Calculated properties

Calculations on ordered MoTe₀.₅S₁.₅ (P3m1) with the RPA on the volume (on r²SCAN's orbitals) yield a V_RPA of 19.46 Å3/atom.

With the RPA on the volume (on r²SCAN's orbitals), we obtain for Li5NbO5 (C2/m) a V_RPA of 9.66 Å3/atom.